Simulation summary

Calculations on a surface Ga atom (bonded to 4 O, and to O of the adsorbate; 2.2 Å below the adsorbate-free surface's top heavy atom) beside the adsorbed product of the step O-InCl2* + H2O → O-InCl(OH)* + HCl (earlier: InCl3 monomer binds at O-H and loses Cl as HCl) on amorphous InGaZnO4 with 6.9 OH per nm² (coverage 0.86 per nm²) with PBEsol ΔSCF on r2SCAN+rVV10 geometries (remark: its lab check passed, but had no case like this; one small patch, and a learned potential made the glass; the surface is metastable, as it has a lower form; its calibration, in a metal, may not carry over; the product may have lower forms) yield a Ga 2p3/2 BE (vs. E<sub>vac</sub> of the adsorbate-free surface, one-point calibration to experiment) of 1121.55 eV.
Calculations on a Ga atom (bonded to 3 Cl, and to O of the surface) of intact adsorbed GaCl3 on OH/H-terminated Si(100)-(2×1) (one of each per dimer, all OH on the same side of the dimer row) (adsorbed at an areal density of 0.85/nm²) with r2SCAN ΔSCF on r2SCAN+rVV10 geometries (remark: its lab check passed, but had no case like this; the surface is metastable, as it has a lower form; its calibration, in a metal, may not carry over) yield a Ga 2p3/2 BE (vs. E<sub>vac</sub> of the adsorbate-free surface, one-point calibration to experiment) of 1123.24 eV.
With r2SCAN ΔSCF on r2SCAN+rVV10 geometries, we obtain for a surface Ga atom (bonded to 3 O, and to Cl of the adsorbate; 0.1 Å below the adsorbate-free surface's top heavy atom; one of 4 alike) beside reacted Si2Cl6 (split into Cl4Si2 (on O) and 2 × Cl (on Ga)) on bare β-Ga2O3(010) (coverage 0.73 per nm²) (remark: its lab check passed, but had no case like this; the surface is metastable, as it has a lower form; its calibration, in a metal, may not carry over; other products may be lower) a Ga 2p3/2 BE (vs. E<sub>vac</sub> of the adsorbate-free surface, one-point calibration to experiment) of 1123.43 eV.
Calculations on a Ga atom (in a molecule with no bond to the surface; bonded to 2 C) of intact adsorbed GaMe3 on clean β-Si<sub>3</sub>N<sub>4</sub>(10-10) surface (adsorbed at an areal density of 0.76/nm²) with r2SCAN ΔSCF on r2SCAN+rVV10 geometries (remark: its lab check passed, but had no case like this; partly dissociated, with a bond stretched by over 18%; its calibration, in a metal, may not carry over; at best metastable, as a reacted form is lower; less sure, as electrons probably drifted into a level that the hole pulls down; a charge-transfer final state, so the main line may lie higher) yield a Ga 2p3/2 BE (vs. E<sub>vac</sub> of the adsorbate-free surface, one-point calibration to experiment) of 1125.54 eV.
With PBEsol ΔSCF on r2SCAN+rVV10 geometries, we obtain for a Ga atom (bonded to 3 C, and to F of the surface) of intact adsorbed GaMe3 on F-covered AlN(0001) (3 F per 4 topmost Al) (adsorbed at an areal density of 1.00/nm²) (remark: its lab check passed, but had no case like this; the slab has an unscreened polarization field; the slab's own field lowers the top's lines by roughly 0.55 eV against the substrate's; its calibration, in a metal, may not carry over; at best metastable, as a reacted form is lower; a bond of the surface opens) a Ga 2p3/2 BE (vs. E<sub>vac</sub> of the adsorbate-free surface, one-point calibration to experiment) of 1123.60 eV.
Calculations on a surface Ga atom (bonded to 3 As, and to N of the adsorbate; 0.2 Å below the adsorbate-free surface's top heavy atom) beside intact adsorbed SiH(NMe2)3 on bare GaAs(110) (coverage 0.74 per nm²) with PBEsol ΔSCF on r2SCAN+rVV10 geometries (remark: its lab check passed, but had no case like this; its calibration, in a metal, may not carry over) yield a Ga 2p3/2 BE (vs. E<sub>vac</sub> of the adsorbate-free surface, one-point calibration to experiment) of 1121.72 eV.
Calculations on a surface Ga atom (bonded to 3 N, and to Cl of the adsorbate; 1.6 Å below the adsorbate-free surface's top heavy atom) beside reacted SiMe3Cl (split into C3H9FSi (with F from the slab, with no bond to the surface) and Cl (on Ga)) on GaN(10-10), with one F on each top Ga and one H on each top N (adsorbed at an areal density of 1.01/nm²) with r2SCAN ΔSCF on r2SCAN+rVV10 geometries (remark: its lab check passed, but had no case like this; its calibration, in a metal, may not carry over; other products may be lower) yield a Ga 2p3/2 BE (vs. E<sub>vac</sub> of the adsorbate-free surface, one-point calibration to experiment) of 1124.01 eV.
Calculations on a surface Ga atom (bonded to 3 As, and to P of the adsorbate; 0.6 Å below the adsorbate-free surface's top heavy atom) beside intact adsorbed PH3 on bare In0.5Ga0.5As(110) (coverage 0.69 per nm²) with r2SCAN ΔSCF on r2SCAN+rVV10 geometries (remark: its lab check passed, but had no case like this; the alloy is an ordered stand-in; its calibration, in a metal, may not carry over) yield a Ga 2p3/2 BE (vs. E<sub>vac</sub> of the adsorbate-free surface, one-point calibration to experiment) of 1121.86 eV.
With HSE06 ΔSCF on r2SCAN+rVV10 geometries, we obtain for a Ga atom (in C2H6Ga; bonded to 2 C, and to 2 O of the surface) of the adsorbed product of the step O-H* + GaMe3 → O-GaMe2* + CH4 on hydroxylated monoclinic ZrO2(-111), with 4.5 bridging OH per nm² (coverage 0.75 per nm²) (remark: its lab check passed, but had no case like this; its calibration, in a metal, may not carry over; the product may have lower forms) a Ga 2p3/2 BE (vs. E<sub>vac</sub> of the adsorbate-free surface, one-point calibration to experiment) of 1121.32 eV.
Calculations on a Ga atom (in Cl5Ga2; bonded to 3 Cl, and to 3 O of the surface) of the adsorbed product of the step O-H* + Ga2Cl6 → O-Ga2Cl5* + HCl on hydroxylated α-Al<sub>2</sub>O<sub>3</sub>(0001) (15.3 bridging OH/nm²) (adsorbed at an areal density of 0.73/nm²) with HSE06 ΔSCF on r2SCAN+rVV10 geometries (remark: its lab check passed, but had no case like this; its calibration, in a metal, may not carry over; the product may have lower forms) yield a Ga 2p3/2 BE (vs. E<sub>vac</sub> of the adsorbate-free surface, one-point calibration to experiment) of 1122.46 eV.